DFT results

According to r²SCAN with independent particles and HSE06's gap, where absorption reaches 1 per μm, CdGa9Sb9Se [R3m] (remark: 0.32 eV above the gap) has a photon energy at α = 1 × 10⁴ cm⁻¹ of 1.13 eV.
According to HSE06 hybrid DFT, AlGeSe [R-3m] has a calculated bandgap energy of 1.4 eV.